La$_{2}$TiVO$_{6}$ (lanthanum titanium vanadium oxide) (space group P2$_{1}$/c) by r2SCAN+U → net magnetic moment μ 0.0 Bohr magnetons per atom
LuZrCl$_{7}$ (lutetium zirconium chloride) (space group C2/m) by GGA-PBE → net magnetic moment μ 0.0 Bohr magnetons per atom